{"compound": "hydroxylated m-ZrO₂(1̄11) slab with 4.5 bridge-bonded OH per nm² of surface", "system": "surface Zr atom (bonded to 7 O; 1.2 Å below the surface's top heavy atom; one of 3 alike)", "method": "r2SCAN on r2SCAN+rVV10 geometries", "Zr Bader charge (ground state) [e]": 2.68, "QTAIM charge of Zr in the presence of the core hole, including the hole's charge [e]": 2.71}